Within DFT-r2SCAN, MgAl2Se4 (P-42m) (remark: doubtful) is found to have a harmonic average of the effective mass of holes over crystal directions of 0.891 m_e.
GaAl3C2O2 (Fmm2) (under uniaxial strain of +1.6% in the [010] direction) was studied in DFT-r2SCAN, where its calculated bandgap energy equals 1.47 eV.